Calculated properties

Calculations on CaFeF5 (P2_1/c, #14) (temp. 300 K) with r²SCAN+U yield a frequency ω at which the normalized cumulative κ_L of 100 nm grains reaches 50% of 70 1/cm and a frequency ω at which the normalized cumulative κ_L of 100 nm grains reaches 90% of 355 1/cm.
Calculations on alpha-quartz-type boron orthophosphate (temp. 600 K) with DFT-r2SCAN yield a frequency ω at which the normalized cumulative κ_L of 100 nm grains reaches 50% of 141 1/cm and a frequency ω at which the normalized cumulative κ_L of 100 nm grains reaches 90% of 403 1/cm.
Calculations on TiGe2O6 (C2/c, #15) (temp. 600 K) with DFT-r2SCAN yield a frequency ω at which the normalized cumulative κ_L of 100 nm grains reaches 50% of 123 1/cm and a frequency ω at which the normalized cumulative κ_L of 100 nm grains reaches 90% of 499 1/cm.
Calculations on K2VAs2 (Ibam, #72) (temp. 600 K) with r²SCAN+rVV10 yield a frequency ω at which the normalized cumulative κ_L of 100 nm grains reaches 50% of 50 1/cm and a frequency ω at which the normalized cumulative κ_L of 100 nm grains reaches 90% of 274 1/cm.
Calculations on V4O7F5 (P1) (at 300 K) with r²SCAN+U yield a frequency ω at which the normalized cumulative κ_L of 100 nm grains reaches 50% of 97 1/cm and a frequency ω at which the normalized cumulative κ_L of 100 nm grains reaches 90% of 246 1/cm.
Calculations on Er3Au3Sb4 (I-43d, #220) (temp. 300 K) with DFT-r2SCAN yield a frequency ω at which the normalized cumulative κ_L of 100 nm grains reaches 50% of 31 1/cm and a frequency ω at which the normalized cumulative κ_L of 100 nm grains reaches 90% of 89 1/cm.
Calculations on Cu2MnHfS4 (I-42m, #121) (temp. 300 K) with DFT-r2SCAN yield a frequency ω at which the normalized cumulative κ_L of 100 nm grains reaches 50% of 40 1/cm and a frequency ω at which the normalized cumulative κ_L of 100 nm grains reaches 90% of 76 1/cm.
Calculations on ZnSiAs2 (R3m) (at 300 K) with DFT-r2SCAN yield a frequency ω at which the normalized cumulative κ_L of 100 nm grains reaches 50% of 74 1/cm and a frequency ω at which the normalized cumulative κ_L of 100 nm grains reaches 90% of 149 1/cm.